Computed values

crystal	symmetry	case	functional	remark	result
Ba₃O₉ScTi₂	P-3m1	neutral Nᵢ defect, supercell size: 30 atoms	HSE	-	net spin moment of the cell 1 μB; largest spin moment on one atom 0.384 μB
BaO₄Ru	P2₁/c	F_O defect (site 4 of 4), 1 in every 16 substituted	r²SCAN	-	net spin moment of the cell 7 μB; largest spin moment on one atom 0.919 μB
beta-MgMoO₄	-	Pb_Mo defect (site 1 of 2), 1 in every 4 substituted	rSCAN	-	net spin moment of the cell 2 μB; largest spin moment on one atom 0.743 μB; median energy of the optical transitions 7.225 eV
GeHfO₄	C2/c	B_Ge defect, 1 in every 4 substituted	r²SCAN	-	net spin moment of the cell 1 μB; largest spin moment on one atom 0.182 μB
KNaPtTe₂	Cmc2₁	Cl_Te defect (7-fold site), 1 in every 12 substituted	r²SCAN	-	net spin moment of the cell 1 μB; largest spin moment on one atom 0.216 μB
Ba₃Mn₂O₉W	P-3m1	neutral Liᵢ defect, supercell size: 30 atoms	WC	doubtful: the moment doesn't fit the electron count, so bands are partly filled on this k-mesh	net spin moment of the cell 16.52 μB; largest spin moment on one atom 3.737 μB
γ-GaSe	R3m	Zn substituting for Se (site 2 of 2), 1 in 14	rev-vdW-DF2	-	net spin moment of the cell 1.962 μB; largest spin moment on one atom 0.189 μB
Mg3BN3	P63/mmc	Se substituting for B, 12.5% Se	r²SCAN	-	net spin moment of the cell 1 μB; largest spin moment on one atom 0.191 μB
Cl₂Hg₃Te₂	I2₁3	As_Te defect, 1 in every 8 substituted	LDA	-	net spin moment of the cell 1 μB; largest spin moment on one atom 0.400 μB
Mg₂N₄SrW	Pmn2₁	neutral V_N defect (3-fold site), supercell size: 32 atoms	r2SCAN+D3(BJ)	-	net spin moment of the cell 1 μB; largest spin moment on one atom 0.192 μB
InGa2Al5P8	Pm	neutral P vacancy (site 6 of 8), 32-atom cell	WC	doubtful: the moment doesn't fit the electron count, so bands are partly filled on this k-mesh	net spin moment of the cell 0.778 μB; largest spin moment on one atom 0.154 μB
CoMoO₆Te	-	neutral V_Co defect in a sheet, supercell size: 36 atoms	PBEsol+U	not the ground state	net spin moment of the cell 11 μB; largest spin moment on one atom 3.055 μB
LiZrNiIn	F-43m	neutral Ni-on-In antisite, 32-atom cell	r²SCAN	-	net spin moment of the cell 3 μB; largest spin moment on one atom 1.140 μB
CaCr₂Se₄	P2/m	neutral Hᵢ defect, supercell size: 28 atoms	LDA	doubtful: the moment doesn't fit the electron count, so bands are partly filled on this k-mesh	net spin moment of the cell 24.06 μB; largest spin moment on one atom 3.276 μB
As₃Cd₂Ge₂P	C2	Si_As defect (site 1 of 2), 1 in every 12 substituted	LDA	doubtful: the moment doesn't fit the electron count, so bands are partly filled on this k-mesh	net spin moment of the cell 0.672 μB; largest spin moment on one atom 0.087 μB
Cd₂HgTe₃	P-4m2	neutral V_Cd defect (site 2 of 3), supercell size: 24 atoms	optB88-vdW	doubtful	net spin moment of the cell 0.293 μB; largest spin moment on one atom 0.057 μB
Cl₂CsF₂K	I4mm	neutral V_Cs defect, supercell size: 30 atoms	r2SCAN+D4	-	net spin moment of the cell 1 μB; largest spin moment on one atom 0.118 μB
Mg3Nb6O11	P-3m1	Ti substituting for Nb, 1 in 12	GGA-PBEsol	doubtful: the moment doesn't fit the electron count, so bands are partly filled on this k-mesh	net spin moment of the cell 0.840 μB; largest spin moment on one atom 0.161 μB
Sr2ZrMnO6	Fm-3m	S substituting for O, 1 in 24	PBEsol+U	not the ground state	net spin moment of the cell 12 μB; largest spin moment on one atom 3.043 μB
AsFrNa₂S₄	I-42m	P_S defect, 1 in every 16 substituted	r²SCAN	-	net spin moment of the cell 1 μB; largest spin moment on one atom 0.435 μB
BaNiO₃	P6₃mc	Be_O defect, x_Be = 4.17%	EV93	doubtful: the moment doesn't fit the electron count, so bands are partly filled on this k-mesh	net spin moment of the cell 3.239 μB; largest spin moment on one atom 0.688 μB
InN₈Sc₃Y₄	Imm2	Sr_Y defect (site 2 of 4), 1 in every 8 substituted	GGA-PBEsol	doubtful	net spin moment of the cell 0.396 μB; largest spin moment on one atom 0.063 μB
CsHgNaTe₂	C2/m	As_Te defect, 1 in every 12 substituted	LDA	-	net spin moment of the cell 1 μB; largest spin moment on one atom 0.699 μB
F₆Na₃Sc	P2₁/c	Cd_Sc defect, 1 in every 4 substituted	EV93	-	net spin moment of the cell 1 μB; largest spin moment on one atom 0.170 μB